SCAN+rVV10 predicts that WAgCu(110) (I4mm, #107) (13.5-Å-thick slab) (remark: doubtful: it includes the strain energy of another functional's geometry) has a surface energy σ of 2.26 J/m^2.

SOGGA gives ScPdGa(001) (Pnma, #62) (3.7-Å-thick slab) (remark: doubtful: it includes the strain energy of another functional's geometry) a surface energy σ of 1.95 J/m^2.

r2SCAN+rVV10 predicts that the (100) surface of HfWO4 (P4/nmm) (7.1 Å film) (remark: doubtful: it includes the strain energy of another functional's geometry) has a surface energy σ of 1.45 J/m^2.

HSE predicts that Na₂LiCoH₆(112̄0) (P3̄m1, #164) (5.0-Å-thick slab) has a surface energy σ of 0.36 J/m^2.

SevenNet-0 (machine-learned potential) predicts that FeCoNi₂(101̄0) (P3̄m1, #164) (6.4-Å-thick slab) has a surface energy σ of 1.89 J/m^2.

GGA-PBEsol gives perovskite InCrO₃(001) (10.3-Å-thick slab) (remark: not the ground state) a surface energy σ of 1.50 J/m^2.

LDA predicts that the (110) surface of Ni2CuAl3 (P4/mmm) (8.2 Å film) (remark: doubtful: it includes the strain energy of another functional's geometry) has a surface energy σ of 1.76 J/m^2.

HSE gives the (11-20) surface of PdNiCu2 (R-3m) (3.9 Å film) (remark: doubtful: it includes the strain energy of another functional's geometry) a surface energy σ of 1.49 J/m^2.

GGA-PBEsol predicts that UMn₄P₂(100) (P4₂/mnm, #136) (10.4-Å-thick slab) (remark: doubtful: the cells may be in different spin or electronic states, so their differences needn't come from the stated change) has a surface energy σ of 2.83 J/m^2.

PET-OMat-S (machine-learned potential) gives Ni₇As₂Te(100) (I4/mmm, #139) (7.6-Å-thick slab) a surface energy σ of 0.76 J/m^2.

r²SCAN predicts that the (10-11) surface of Sc2Hf3N4 (P-3m1) (10.8 Å film) has a surface energy σ of 2.34 J/m^2.

HSE gives ordered Cd₀.₅Hg₀.₅O(112̄0) (R3̄m, #166) (5.2-Å-thick slab) a surface energy σ of 0.44 J/m^2.

LDA gives Cd₂HgSSe₂(112̄0) (P3m1, #156) (8.5-Å-thick slab) a surface energy σ of 0.39 J/m^2.

r²SCAN predicts that molybdenum monophosphide(110) (I4₁md, #109) (7.9-Å-thick slab) has a surface energy σ of 2.03 J/m^2.

r2SCAN+D3(BJ)-ATM predicts that the (001) surface of RbSbO2 (C2/c) (4.7 Å film) has a surface energy σ of 0.36 J/m^2.

r²SCAN gives TaRh₂Al(100) (I4/mmm, #139) (6.1-Å-thick slab) a surface energy σ of 2.53 J/m^2.